Compound & Space group & Case & Theory & Remark & Result \\
\hline
barium antimonate & #162 & Sb vacancy (V$_{\mathrm{Sb}}$) & r²SCAN with HSE06 band edges & - & number of unpaired electrons in the +1 charge state 0.00; number of unpaired electrons in the 0 charge state 1; number of unpaired electrons in the -1 charge state 0.00; number of unpaired electrons in the -2 charge state 1; number of unpaired electrons in the -3 charge state 0.00; number of unpaired electrons in the -4 charge state 1 \\
beta-gallium(II) sulfide & #194 & P at the S position (P$_{\mathrm{S}}$) & r²SCAN+rVV10 with HSE06 band edges & - & number of unpaired electrons in the 0 charge state 1; number of unpaired electrons in the -1 charge state 0.00 \\
Ba3 O9 Te2 & #194 & La at the Ba position (La$_{\mathrm{Ba}}$), on the 2c lattice site with fractional coordinates 1/3, 2/3, 0.25 & r²SCAN with HSE06 band edges & - & number of unpaired electrons in the +1 charge state 0.00; number of unpaired electrons in the 0 charge state 1; number of unpaired electrons in the -1 charge state 0.00 \\
sodium tetrasulfide & #122 & H interstitial (H$_{\mathrm{i}}$) & r²SCAN with HSE06 band edges & - & number of unpaired electrons in the +1 charge state 0.00; number of unpaired electrons in the 0 charge state 1; number of unpaired electrons in the -1 charge state 0.00 \\
Ba2 O7 Si2 Zn1 & #15 & Zn-on-Ba antisite (Zn$_{\mathrm{Ba}}$) & r²SCAN with HSE06 band edges & - & number of unpaired electrons in the +1 charge state 1; number of unpaired electrons in the 0 charge state 0.00; number of unpaired electrons in the -1 charge state 1; number of unpaired electrons in the -2 charge state 0.00 \\
Au2(SeO3)2(SeO4) & Cmc21 & interstitial O & r²SCAN+rVV10 with HSE06 band edges & - & number of unpaired electrons in the +1 charge state 1; number of unpaired electrons in the 0 charge state 0.00 \\
calcium orthostannate & #55 & Ni at the Sn position (Ni$_{\mathrm{Sn}}$) & r²SCAN with HSE06 band edges & further charges may be stable & number of unpaired electrons in the +2 charge state 0.00; number of unpaired electrons in the +1 charge state 1; number of unpaired electrons in the 0 charge state 0.00; number of unpaired electrons in the -1 charge state 1; number of unpaired electrons in the -2 charge state 2 \\
Y3CuSiS7 & P63 & Y on Cu's site & r²SCAN with HSE06 band edges & further charges may be stable & number of unpaired electrons in the +2 charge state 0.00; number of unpaired electrons in the +1 charge state 1 \\
Ga1 Mg1 O4 Sc1 & #74 & Li at the Mg position (Li$_{\mathrm{Mg}}$) & r²SCAN with HSE06 band edges & further charges may be stable & number of unpaired electrons in the 0 charge state 1; number of unpaired electrons in the -1 charge state 0.00 \\
As1 Be1 P1 Si1 & #9 & Be vacancy (V$_{\mathrm{Be}}$) & r²SCAN with HSE06 band edges & further charges may be stable & number of unpaired electrons in the +2 charge state 0.00; number of unpaired electrons in the -1 charge state 1; number of unpaired electrons in the -2 charge state 0.00 \\
clinopyroxene MgGeO3 & C2/c & Li on Mg's site, site 4e at 0 0.73 0.25 & r²SCAN with HSE06 band edges & further charges may be stable & number of unpaired electrons in the 0 charge state 1; number of unpaired electrons in the -1 charge state 0.00 \\
Sr2ZnP2 & Cmc21 & C on P's site, site 4a at 0 0.17 0.72 & r²SCAN+rVV10 with HSE06 band edges & - & number of unpaired electrons in the 0 charge state 1; number of unpaired electrons in the -1 charge state 0.00 \\
ordered Hg$_{0.25}$Cd$_{0.75}$Te & #115 & Hg vacancy (V$_{\mathrm{Hg}}$) & r²SCAN+rVV10 with HSE06 band edges & - & number of unpaired electrons in the 0 charge state 0.00; number of unpaired electrons in the -1 charge state 1; number of unpaired electrons in the -2 charge state 0.00 \\
P-copper(I) tetrathiomolybdate & - & Mo vacancy (V$_{\mathrm{Mo}}$) & r²SCAN+rVV10 with HSE06 band edges & - & number of unpaired electrons in the +1 charge state 1; number of unpaired electrons in the 0 charge state 0.00; number of unpaired electrons in the -1 charge state 1 \\
hafnium silicate & #141 & Mo at the Si position (Mo$_{\mathrm{Si}}$) & r²SCAN with HSE06 band edges & - & number of unpaired electrons in the +2 charge state 0.00; number of unpaired electrons in the +1 charge state 1; number of unpaired electrons in the 0 charge state 2; number of unpaired electrons in the -1 charge state 3; number of unpaired electrons in the -3 charge state 1; number of unpaired electrons in the -4 charge state 2 \\
Mg3 N4 W1 & #31 & Mg-on-W antisite (Mg$_{\mathrm{W}}$) & r²SCAN with HSE06 band edges & - & number of unpaired electrons in the +3 charge state 1; number of unpaired electrons in the +2 charge state 0.00; number of unpaired electrons in the +1 charge state 3; number of unpaired electrons in the 0 charge state 0.00; number of unpaired electrons in the -1 charge state 3; number of unpaired electrons in the -2 charge state 2 \\